hybrid DFT (HSE06) run on CsAuF₆ (R3̄, rhombohedral), (101̄0) facet, F termination above half a layer of F and F, from the bulk band edges finished: E_vac − E_CBM = 5.92 eV
r²SCAN+U run on Sr₂NiUO₆ (P2₁/c, monoclinic), (010) facet, half a layer of O termination above half a layer of O and Sr, from the bulk band edges finished: E_vac − E_CBM = 4.01 eV
hybrid DFT (HSE06) run on C₄H₁₆I₄N₂O₂Pb (P2₁/c, monoclinic), (001) facet, H termination above HI, from the bulk band edges finished: E_vac − E_CBM = 3.08 eV
hybrid DFT (HSE06) run on CsTaB₂O₆ (Pmn2₁, orthorhombic), (110) facet, O (out of BO₂) termination above BO (out of BO₂) and 2 O, from the bulk band edges finished: E_vac − E_CBM = 1.84 eV
r²SCAN+rVV10 run on Sr₃SnS₄ (I4/mmm, tetragonal), (001) facet, Sr₂S₂ termination above SrSnS₂, from the bulk band edges finished: E_vac − E_CBM = 1.91 eV
r²SCAN+rVV10 run on NaCl-type BaTe, (100) facet, BaTe termination above BaTe, from the bulk band edges finished: E_vac − E_CBM = 2.66 eV; vs experiment: BaTe (cubic, Fm-3m): electron affinity 1.43 eV (298 K)
DFT (r2SCAN) run on BaAuSeF (Cmme), (201) surface, ending in Ba over Se, from the bulk band edges finished: E_vac − E_CBM = 1.82 eV
hybrid DFT (HSE06) run on MnInGaF₆ (P312, trigonal), (21̄1̄4) facet, 2 F (out of MnInGaF₄) termination above F, MnInGaF₂ (out of MnInGaF₄) and F, from the bulk band edges finished: E_vac − E_CBM = 2.54 eV